At the r²SCAN level, Al6Ti4Zr3Hf (Imm2) shows a mean separation ⟨d⟩ between zirconium and its 15 closest neighbors of 3.126 Å.
At the r²SCAN level, Al3Au2PtTiZrHf (Pm) shows a mean separation ⟨d⟩ between zirconium and its 15 closest neighbors of 3.140 Å and a mean separation ⟨d⟩ between titanium and its 15 closest neighbors of 3.113 Å.
According to GGA-PBEsol, Mn3ZrHfGe4 (Fmm2) has a mean separation ⟨d⟩ between zirconium and its 15 closest neighbors of 2.976 Å.